[r2SCAN meta-GGA] La2C2S in C2/c, monoclinic: elastic constant (C46) = -13.0 GPa
[r²SCAN+U] K2CrH2F8 in P21/c: elastic constant (C44) = 11.6 GPa, elastic constant (C55) = 13.5 GPa, elastic constant (C66) = 17.7 GPa, elastic constant (C15) = 2.9 GPa, elastic constant (C25) = 3.5 GPa, elastic constant (C35) = -3.1 GPa
[r2SCAN meta-GGA] ScAlN2 in Pmc21, orthorhombic: elastic constant (C11) = 291 GPa, elastic constant (C12) = 138 GPa, elastic constant (C13) = 125 GPa, elastic constant (C22) = 301 GPa, elastic constant (C23) = 154 GPa, elastic constant (C33) = 146 GPa
[r2SCAN meta-GGA] Cu3Au4Al in I4/mmm, tetragonal: elastic constant (C11) = 218 GPa, elastic constant (C12) = 96.7 GPa, elastic constant (C13) = 154 GPa, elastic constant (C33) = 154 GPa, elastic constant (C44) = 70.7 GPa, elastic constant (C66) = 7.9 GPa
[r²SCAN+rVV10] C6H4N3NaO3S in P21/c: elastic constant (C11) = 39.1 GPa, elastic constant (C12) = 10.2 GPa, elastic constant (C13) = 6.7 GPa, elastic constant (C22) = 21.0 GPa, elastic constant (C23) = 9.4 GPa, elastic constant (C33) = 18.9 GPa
[r2SCAN meta-GGA] AuGeTeO6 in C2/c, monoclinic: elastic constant (C44) = 31.4 GPa, elastic constant (C55) = 25.6 GPa, elastic constant (C66) = 61.7 GPa, elastic constant (C15) = -0.5 GPa, elastic constant (C25) = -9.9 GPa, elastic constant (C35) = 3.2 GPa
[r2SCAN meta-GGA] hilgardite-1A (Ca2B5O9Cl·H2O) in P1, triclinic: elastic constant (C45) = -0.4 GPa, elastic constant (C46) = -1.2 GPa, elastic constant (C56) = 2.9 GPa
[r2SCAN meta-GGA] Na2SbF5 in P212121, orthorhombic: elastic constant (C44) = 10.2 GPa, elastic constant (C55) = 13.5 GPa, elastic constant (C66) = 15.2 GPa
[r2SCAN meta-GGA] YMg3Al8 in P3m1, trigonal: elastic constant (C11) = 116 GPa, elastic constant (C12) = 50.8 GPa, elastic constant (C13) = 50.6 GPa, elastic constant (C33) = 121 GPa, elastic constant (C44) = 34.8 GPa, elastic constant (C14) = 4.2 GPa
[r2SCAN meta-GGA] Bi7Ta3O18 in P1, triclinic: elastic constant (C44) = 44.0 GPa, elastic constant (C55) = 30.3 GPa, elastic constant (C66) = 63.4 GPa, elastic constant (C14) = 0.7 GPa, elastic constant (C15) = 15.0 GPa, elastic constant (C16) = 0.1 GPa
[r2SCAN meta-GGA] SrZnGa in C2/m, monoclinic: elastic constant (C44) = 32.4 GPa, elastic constant (C55) = 18.5 GPa, elastic constant (C66) = 37.7 GPa, elastic constant (C15) = 1.3 GPa, elastic constant (C25) = 9.9 GPa, elastic constant (C35) = -3.9 GPa
[r2SCAN meta-GGA] LiZnPS4 in I-4, tetragonal: elastic constant (C11) = 53.0 GPa, elastic constant (C12) = 16.1 GPa, elastic constant (C13) = 29.7 GPa, elastic constant (C33) = 48.1 GPa, elastic constant (C44) = 25.2 GPa, elastic constant (C66) = 16.6 GPa